monoclinic HfO2, sulfur incorporated on the oxygen sublattice adjacent to scandium incorporated on the hafnium sublattice, charge 0, spin 1/2, on the O site with 3 Hf at a mean 2.08 Å, about C1 symmetry, nucleus: O with 2 Hf at 2.04 to 2.07 Å and 1 Sc at 2.25 Å, 2.35 Å from the atom with the most spin by r2SCAN on HSE06 geometries (remark: this charge is never the stable one) → ¹⁷O NQCC -3.45 MHz, N↑ − N↓ in the atom's Voronoi cell 0.271 electrons
bixbyite In2O3, carbon incorporated on the oxygen sublattice adjacent to tin incorporated on the indium sublattice, charge 0, spin 1/2, on the In site with 6 O at a mean 2.18 Å, about C1 symmetry, nucleus: O with 4 In at 2.16 to 2.21 Å, 2.91 Å from the atom with the most spin by r2SCAN on HSE06 geometries → ¹⁷O NQCC 1.00 MHz, N↑ − N↓ in the atom's Voronoi cell 0.048 electrons
alpha-Al2O3 (space group R-3c), C on Al's site next to La on Al's site, charge -2, spin 1/2, about C1 symmetry, nucleus: O with 1 C at 1.41 Å, 2 Al at 1.87 to 1.91 Å and 1 La at 2.19 Å, 1.41 Å from the atom with the most spin by r2SCAN on HSE06 geometries → ¹⁷O NQCC -7.27 MHz, N↑ − N↓ in the atom's Voronoi cell 0.056 electrons
cassiterite (O2Sn), silver incorporated on the tin sublattice, charge -1, spin 1, about D2h symmetry, nucleus: O with 3 Sn at 2.04 to 2.08 Å, 4.69 Å from the atom with the most spin, mean of 2 alike by r2SCAN on HSE06 geometries → ¹⁷O NQCC 6.26 MHz, N↑ − N↓ in the atom's Voronoi cell 0.018 electrons
monoclinic O2Zr, calcium incorporated on the zirconium sublattice adjacent to a vacant oxygen site, charge +1, spin 1/2, on the O site with 3 Zr at a mean 2.09 Å, about C1 symmetry, nucleus: O with 3 Zr at 2.05 to 2.22 Å, 2.53 Å from the atom with the most spin by r2SCAN on HSE06 geometries (remark: this charge is never the stable one) → ¹⁷O NQCC -2.08 MHz, N↑ − N↓ in the atom's Voronoi cell 0.118 electrons
rutile O2Ti, osmium incorporated on the titanium sublattice, charge +3, spin 1/2, about D2h symmetry, nucleus: O with 3 Ti at 1.91 to 1.97 Å, 5.45 Å from the atom with the most spin, mean of 4 alike by r2SCAN on HSE06 geometries → ¹⁷O NQCC 1.32 MHz, N↑ − N↓ in the atom's Voronoi cell 0.001 electrons
cubic O3Y2, calcium incorporated on the yttrium sublattice adjacent to zirconium incorporated on the yttrium sublattice, charge -1, spin 1/2, on the Y site with 6 O at a mean 2.28 Å and the Y site with 6 O at a mean 2.28 Å, about C1 symmetry, nucleus: O with 1 Zr at 2.17 Å, 2 Y at 2.26 to 2.35 Å and 1 Ca at 2.44 Å, 2.17 Å from the atom with the most spin by r2SCAN on HSE06 geometries → ¹⁷O NQCC -1.44 MHz, N↑ − N↓ in the atom's Voronoi cell 0.015 electrons
ordered Hf0.5Zr0.5O2 (space group Pc), magnesium incorporated on the hafnium sublattice adjacent to silicon incorporated on the hafnium sublattice, polar orthorhombic phase, Hf and Zr in alternate (001) planes, charge -1, spin 1/2, about C1 symmetry, nucleus: O with 2 Hf at 2.08 to 2.15 Å, 1 Zr at 2.20 Å and 1 O at 2.34 Å, 2.34 Å from the atom with the most spin by r2SCAN on HSE06 geometries (remark: this charge is never the stable one) → ¹⁷O NQCC -2.46 MHz, N↑ − N↓ in the atom's Voronoi cell 0.235 electrons
MgO, titanium incorporated on the magnesium sublattice, charge +1, spin 1/2, about D4h symmetry, nucleus: O with 1 Ti at 2.01 Å and 5 Mg at 2.14 to 2.21 Å, 2.01 Å from the atom with the most spin, mean of 2 alike by r2SCAN on HSE06 geometries → ¹⁷O NQCC -0.16 MHz, N↑ − N↓ in the atom's Voronoi cell -0.009 electrons
tetragonal HfO4Si (space group I41/amd), fluorine incorporated on the oxygen sublattice adjacent to a vacant hafnium site, charge 0, spin 1/2, about C1 symmetry, nucleus: O with 1 Si at 1.61 Å and 2 Hf at 2.13 to 2.27 Å, 2.73 Å from the atom with the most spin by DD-PBE0 on HSE06 geometries (remark: this charge is never the stable one; the sign means little, as η is near 1) → ¹⁷O NQCC -2.80 MHz
ZrSiO4 (space group I41/amd), Y on Zr's site next to Y on Zr's site, charge -1, spin 1/2, about Cs symmetry, nucleus: O with 1 Si at 1.60 Å and 2 Zr at 2.15 to 2.30 Å, 2.65 Å from the atom with the most spin, mean of 2 alike by DD-PBE0 on HSE06 geometries (remark: the sign means little, as η is near 1) → ¹⁷O NQCC 2.43 MHz
hexagonal La2O3 (space group P-3m1), hafnium incorporated on the lanthanum sublattice adjacent to a vacant lanthanum site, charge -1, spin 1/2, about C1 symmetry, nucleus: O with 1 O at 2.20 Å and 5 La at 2.50 to 2.86 Å, with the most spin by r2SCAN on HSE06 geometries (remark: this charge is never the stable one; not fully relaxed) → ¹⁷O NQCC -7.58 MHz, N↑ − N↓ in the atom's Voronoi cell 0.507 electrons
alpha-quartz GeO2 (space group P3121), sulfur incorporated on the oxygen sublattice, charge +1, spin 1/2, about C1 symmetry, nucleus: O with 2 Ge at 1.73 to 1.75 Å, 3.02 Å from the atom with the most spin by r2SCAN on HSE06 geometries (remark: a lower, rearranged state exists) → ¹⁷O NQCC -6.98 MHz, N↑ − N↓ in the atom's Voronoi cell 0.039 electrons
beta-Ga2O3 (space group C2/m), carbon incorporated on the oxygen sublattice adjacent to germanium incorporated on the gallium sublattice, charge 0, spin 1/2, on the Ga site with 4 O at a mean 1.84 Å and the O site with 3 Ga at a mean 1.87 Å, about C1 symmetry, nucleus: O with 1 Ge at 1.81 Å and 3 Ga at 2.03 to 2.22 Å, 2.96 Å from the atom with the most spin by r2SCAN on HSE06 geometries → ¹⁷O NQCC -4.31 MHz, N↑ − N↓ in the atom's Voronoi cell 0.010 electrons
OZn, iridium incorporated on the zinc sublattice, charge 0, spin 3/2, about C3v symmetry, nucleus: O with 4 Zn at 1.97 to 1.98 Å, 3.31 Å from the atom with the most spin by r2SCAN on HSE06 geometries → ¹⁷O NQCC 0.19 MHz, N↑ − N↓ in the atom's Voronoi cell 0.009 electrons
quartz (O2Si) (space group P3221), zirconium incorporated on the silicon sublattice adjacent to an oxygen self-interstitial, charge +1, spin 1/2, about C1 symmetry, nucleus: O with 1 O at 1.31 Å and 1 Si at 1.71 Å, 1.31 Å from the atom with the most spin by r2SCAN on HSE06 geometries → ¹⁷O NQCC -13.0 MHz, N↑ − N↓ in the atom's Voronoi cell 0.328 electrons